Computed values

crystal, system, functional, remark, result
amorphous phase of In-Ga-Zn-O with 5:1:3 cation stoichiometry, "O atom (bonded to 2 In and 1 Zn at 2.02 to 2.05 Å), defect-free, quenched sample 5", r2SCAN meta-GGA, "such values missed their lab check; a learned potential made the glass; the sign means little, as η is near 1", ¹⁷O quadrupolar coupling constant C_Q 4.12 MHz; EFG asymmetry parameter η 0.91
a-In-Zn-O (cation ratio In:Zn = 2:1), "O atom (bonded to 2 In and 2 Zn; 3.53 Å from the defect) at interstitial H (charge +1; as a hydroxyl; nearest metals Zn at 2.4 Å, Zn at 2.6 Å, In at 2.7 Å, In at 2.9 Å and In at 2.9 Å)", HSE06 on r²SCAN geometries, "such values missed their lab check; a learned potential made the glass; the sign means little, as η is near 1", ¹⁷O quadrupolar coupling constant C_Q 3.43 MHz
amorphous In-Ga oxide (In:Ga = 1:1), "O atom (bonded to 2 In and 1 Ga; 2.85 Å from the defect) at interstitial H (charge -1; as a hydroxyl; nearest metals Ga at 2.3 Å, Ga at 2.5 Å, In at 2.6 Å, Ga at 2.6 Å and In at 2.9 Å)", HSE06 on r²SCAN geometries, "such values missed their lab check; a learned potential made the glass; metals trap two of the electrons, and in HSE06 such forms are almost never as stable as charge +1; includes a lasting rearrangement of the glass", ¹⁷O quadrupolar coupling constant C_Q 5.11 MHz
amorphous phase of In-Ga-Zn-O with 2:3:1 cation stoichiometry, "O atom (bonded to 3 Ga; 2.83 Å from the defect) at an O vacancy with one H 3.9 Å away (charge -1; as H on metal; the missing O was bonded to 1 In, 2 Ga and 1 Zn; the metals nearest to the vacant site are Zn at 1.5 Å, Ga at 1.8 Å, Ga at 2.1 Å, Zn at 2.6 Å and In at 3.6 Å)", r2SCAN meta-GGA, "such values missed their lab check; a learned potential made the glass; metals trap two of the electrons, and in HSE06 such forms are almost never as stable as charge +1", ¹⁷O quadrupolar coupling constant C_Q 5.11 MHz; EFG asymmetry parameter η 0.78
a-In-Ga-O (cation ratio In:Ga = 1:5), "O atom (bonded to 1 In and 2 Ga; 2.80 Å from the defect) at an O vacancy holding one H (charge +1; as H on metal; the missing O was bonded to 3 Ga; nearest metals Ga at 1.9 Å, Ga at 2.1 Å, Ga at 2.4 Å, Ga at 3.4 Å and Ga at 3.6 Å)", HSE06 on r²SCAN geometries, such values missed their lab check; a learned potential made the glass; includes a lasting rearrangement of the glass, ¹⁷O quadrupolar coupling constant C_Q 4.80 MHz
a-In-Ga-O (cation ratio In:Ga = 1:2), "O atom (bonded to 1 In and 3 Ga; to 1 In and 2 Ga without the defect; 3.28 Å from the defect) at an O vacancy holding two H (charge +2; as one H on metal and a hydroxyl; the missing O was bonded to 2 In and 1 Ga; nearest metals Ga at 1.9 Å, In at 2.3 Å, In at 2.4 Å, In at 3.4 Å and Ga at 3.5 Å)", LAK on r²SCAN geometries, such values missed their lab check; a learned potential made the glass; includes a lasting rearrangement of the glass, ¹⁷O quadrupolar coupling constant C_Q 3.92 MHz
amorphous phase of In-Ga-Zn-O with 5:1:6 cation stoichiometry, "O atom (bonded to 1 In, 1 Ga and 1 Zn; 3.03 Å from the defect) at an O vacancy holding one H (charge +1; as H on metal; the missing O was bonded to 2 In and 2 Zn; nearest metals Zn at 2.0 Å, In at 2.1 Å, In at 2.1 Å, Ga at 3.7 Å and Ga at 3.7 Å)", r2SCAN meta-GGA, such values missed their lab check; a learned potential made the glass; includes a lasting rearrangement of the glass, ¹⁷O quadrupolar coupling constant C_Q 3.40 MHz; EFG asymmetry parameter η 0.68
amorphous form of Ga2O3, "O atom (bonded to 3 Ga; 2.64 Å from the defect) at an O vacancy holding one H (charge -1; as H on metal; the missing O was bonded to 3 Ga; nearest metals Ga at 1.5 Å, Ga at 1.7 Å, Ga at 2.0 Å, Ga at 3.1 Å and Ga at 3.3 Å)", LAK on r²SCAN geometries, such values missed their lab check; a learned potential made the glass; metals trap two of the electrons, ¹⁷O quadrupolar coupling constant C_Q 4.42 MHz
amorphous phase of In-Ga-Zn-O with 3:1:1 cation stoichiometry, "O atom (bonded to 3 In and 1 Ga; to 3 In without the defect; 3.43 Å from the defect) at interstitial H (charge -1; as a hydroxyl; nearest metals Zn at 2.4 Å, Zn at 2.7 Å, In at 2.7 Å, In at 2.9 Å and In at 2.9 Å)", HSE06 on r²SCAN geometries, "such values missed their lab check; a learned potential made the glass; metals trap two of the electrons, and in HSE06 such forms are almost never as stable as charge +1; includes a lasting rearrangement of the glass", ¹⁷O quadrupolar coupling constant C_Q 3.11 MHz
amorphous phase of In-Ga-Zn-O with 4:1:1 cation stoichiometry, "O atom (neighbours In at 2.10 Å (which has 6 O), In at 2.22 Å (6 O), In at 2.24 Å (6 O), In at 2.30 Å (5 O); 2.74 Å from the defect) at an O vacancy holding one H (charge -1; as H on metal; the missing O was bonded to 4 In; nearest metals In at 1.9 Å, In at 1.9 Å, In at 2.2 Å, In at 2.7 Å and In at 3.9 Å)", r2SCAN meta-GGA, "such values missed their lab check; a learned potential made the glass; it may ionize in a larger cell; metals trap two of the electrons, and in HSE06 such forms are almost never as stable as charge +1", ¹⁷O quadrupolar coupling constant C_Q -2.95 MHz; EFG asymmetry parameter η 0.49
a-In-Zn-O (cation ratio In:Zn = 1:1), "O atom (bonded to 2 In and 2 Zn; 3.80 Å from the defect) at interstitial H (charge -1; as a hydroxyl; nearest metals Zn at 2.3 Å, In at 2.5 Å, Zn at 2.5 Å, Zn at 2.7 Å and In at 3.0 Å)", HSE06 on r²SCAN geometries, "such values missed their lab check; a learned potential made the glass; it may ionize in a larger cell; metals trap two of the electrons, and in HSE06 such forms are almost never as stable as charge +1; includes a lasting rearrangement of the glass", ¹⁷O quadrupolar coupling constant C_Q 2.26 MHz
amorphous In-Ga-Zn oxide (In:Ga:Zn = 1:4:1), "O atom (bonded to 2 In, 1 Ga and 1 Zn; to 2 In and 1 Ga without the defect; 2.63 Å from the defect) at interstitial H (charge -1; as a hydroxyl; nearest metals Ga at 2.4 Å, Zn at 2.5 Å, Ga at 2.8 Å, In at 2.8 Å and Zn at 3.0 Å)", LAK on r²SCAN geometries, "such values missed their lab check; a learned potential made the glass; metals trap two of the electrons, and in HSE06 such forms are almost never as stable as charge +1", ¹⁷O quadrupolar coupling constant C_Q 4.00 MHz